First-principles data

A-lanthanum oxide, Ag_La, chemical potentials referenced to the elemental phases / r2SCAN with HSE06 band edges (remark: not checked against measurements) / defect formation energy E^f for a mid-gap Fermi level 7.97 eV / energetically most favorable charge state, Fermi level halfway between VBM and CBM -2 e